Crystal	Symmetry	Functional	Real part of the dielectric function at 633 nm	Dielectric loss factor ε″ at 633 nm wavelength
In$_{3}$Sn	C2/m	r2SCAN	-42	21
Rh2IrZn	Cm	r2SCAN	-18	30
CaAu4Sb	F-43m	r2SCAN	4.2	21
HfIr$_{5}$Sc$_{4}$	P4/mmm	r2SCAN	-5.6	14
Al$_{3}$Au$_{2}$CuZr$_{3}$	P-62m	r2SCAN	3.3	26
FeVZn	P3m1	r2SCAN	4.3	28
In$_{2}$Sc$_{2}$Zn$_{15}$	R-3m	r2SCAN	4.1	38
ScMg2Au3	P-3m1	r2SCAN	-12	9.3